First-principles data

Calculations on the reaction N2H4* → NH2NH* + H* on Mo(110) precovered with 8.0 O per nm² (1.12 nm² cell) with harmonic transition-state theory on RPBE//rev-vdW-DF2 (remark: the barrier may be too high, as the path starts above the reactants' lowest state; any barrier to entering the layer is left out) yield a log10 γ (reaction probability per gas-phase collision with the surface, no blocking by the layer, 300 °C) of -7.7.